## CuAl2-type CuIn2 (I4/mcm, no. 140)
r2SCAN meta-GGA results
remark: without LO-TO splitting
highest Γ-point phonon frequency: 165 cm⁻¹

## Si2GeC (C2/m, no. 12)
DFT-LDA results
remark: doubtful: it includes the strain energy of another functional's geometry
ΔE_mix vs. C2/m SiGe and C2/m SiC: 116.6 meV per atom

## lutetium niobium vanadium silicide (Lu4NbV3Si4) (I-42m, no. 121)
DFT (PBEsol) results
remark: doubtful: two programs disagree under PBEsol
net magnetization: 0.1 μB per atom

## cobalt gallium germanide (Co3Ga2Ge) (Cmmm, no. 65), [100]–[001] shear strain: +3.6%
r2SCAN meta-GGA results
density of states within about 0.2 eV of the Fermi energy: 0.349 states/eV per atom
spin polarization near EF: 24.60 %
maximum local spin moment: 0.754 Bohr magnetons
E(ε) − E(0): 4.560 meV per atom
τ_shear: 3.425 GPa